Simulation summary

At the r2SCAN+D4 level, Ta3O7F (space group Cmmm) shows a formation energy of -3.2 eV/atom.

At the HSEsol level, In5As3S3 (space group Pmm2) shows a formation energy of -0.5 eV/atom.

At the r2SCAN+rVV10 level, Y4Ir7Ge6 (space group Im-3m) shows a formation energy of -1.0 eV/atom.

At the r2SCAN+U level, V4Ni2O9 (space group P1, no. 1) shows a formation energy of -2.1 eV/atom.

At the DFT-r2SCAN level, Zn2Ti4O (space group C2/m, no. 12) shows a formation energy of -1.0 eV/atom.

According to DFT-r2SCAN, FeBi2S4 (space group Pnma, no. 62) has a formation energy of -0.4 eV/atom.

According to DFT-HSE06, SrGaAsO (space group P63mc) has a formation energy of -1.7 eV/atom.

According to DFT-r2SCAN, Fe2Zr4N (space group Fd-3m, no. 227) has a formation energy of -0.6 eV/atom.

At the r2SCAN+U level, Zr2Fe2Ca3SiO12 (space group I4_1/acd, no. 142) shows a formation energy of -3.1 eV/atom.

At the DFT-r2SCAN level, SnCs2Se3 (space group C2/m, no. 12) shows a formation energy of -1.1 eV/atom.

According to r2SCANh, PbSb2O6-type SrSb2O6 has a formation energy of -2.1 eV/atom.

According to DFT-HSE06, Zn4OSe3 (space group P-43m) has a formation energy of -0.9 eV/atom.